compound	symmetry	case	functional	remark	result
HfZrO4	Pc	Ti on Hf's site, polar orthorhombic phase, Hf and Zr in alternate (001) planes, charge +2, spin 1, about C1 symmetry, nucleus: O with 2 Zr at 2.19 to 2.31 Å, 1 Ti at 2.21 Å and 1 O at 2.49 Å, with the most spin	r²SCAN on HSE06 geometries	a lower, rearranged state exists	¹⁷O NQCC -12.4 MHz; spin-up minus spin-down electron count in the atom's Voronoi cell 0.770 electrons
monolayer h-BN	-	reaction Hf(NMe2)4 → Hf(NMe2)3* + NMe2* (dissociative adsorption), 1.35 nm² cell	HSE06-D3(BJ)//r²SCAN+rVV10	-	computed HOMO–LUMO gap of the thin slab before reaction (including surface states) 6.08 eV; E_HOMO − E_vac of the slab before the reaction step -7.00 eV; position of the initial slab's lowest empty electronic state relative to E_vac -0.92 eV
monoclinic palladium boride (Pd5B2)	C2/c, no. 15	r2SCAN-optimized geometry with lattice parameters b < c < a	r²SCAN + Boltzmann transport with a constant mean free path	not checked against measurements	three-axis-averaged transverse orbital Δρ/ρ(0) at Bℓ = 100 T nm (ℓ the mean free path) 2.7 %; three-axis-averaged transverse orbital Δρ/ρ(0) at Bℓ = 1000 T nm (ℓ the mean free path) 59 %; longitudinal orbital magnetoresistance Δρ/ρ at Bℓ = 100 T nm, averaged over three axes 1.3 %; longitudinal orbital magnetoresistance Δρ/ρ at Bℓ = 1000 T nm, averaged over three axes 26 %
single Au adatom on 4% biaxially tensile-strained freestanding monolayer 2H-WS2	-	-	r²SCAN+rVV10	-	thermodynamically stable charge state with the Fermi level at mid-gap 0.00 e
m-HfO2	-	Mo interstitial, charge +3, spin 1/2, about C1 symmetry, nucleus: Hf with 7 O at 2.04 to 2.25 Å, 3.87 Å from the atom with the most spin	HSE06	-	spin-up minus spin-down electron count in the atom's Voronoi cell 0.003 electrons; d-projected spin magnetization within the atom's PAW sphere 0.002 electrons
Ta segregant at the Ti-terminated Ru(0001)/TiN(111) coincidence interface	-	most compressed Ru site substituted (one solute per 1.01 nm²), 16:13 commensurate cells, misorientation 13.9°, TiN strains 0.3% and 0.3%	r2SCAN	not checked against measurements; an idealized interface, with no sites tried inside the TiN	impurity segregation energy with respect to the substitutional position in bulk Ru (negative = attractive) 0.03 eV
amorphous-phase Al3O3N	-	reaction Al-O + H2O → Al-OH + H-O of one molecule with one Al-O bond, for one typical Al–O bond of length 1.72 Å, Al bound to 3 O and 1 N, departing O bound to 3 Al, Al–O–Al angles of 109° and 144° to this bond	r²SCAN+rVV10	this method missed its lab check on reaction energies; a learned potential made the glass; other bonds change too; the search is unsure in glasses with a metal; the attacked bond doesn't fully break; includes a lasting rearrangement of the glass	ΔEr with respect to the isolated gas molecule and the empty glass host (exothermic if < 0) 0.84 eV
one strontium atom on a free-standing graphene sheet with a single carbon vacancy	-	-	HSE06+rVV10 on r²SCAN+rVV10 geometries	the same calculation in r2SCAN+rVV10 missed its lab check	binding energy at the most stable site, relative to the free atom (positive = bound) 3.50 eV; transition-state energy relative to the isolated atom, for passage through the sheet 4.19 eV; ΔE at the most stable site, relative to an adatom on the defect-free sheet -2.48 eV; transition-state energy for passing through the sheet, relative to an adatom on the pristine sheet 5.20 eV